Calculated properties

With MACE-MPA-0 (machine-learned potential), we obtain for Zr2Ge2TeO [P4mm] (at 2.5 GPa) a volume of 18.3 Å3/atom. Calculations on Ti2Ta2NbCo5 [P4/mmm] (+1.5% biaxial strain in the (110) plane) with DFT (PBEsol) yield a volume of 13.3 Å3/atom.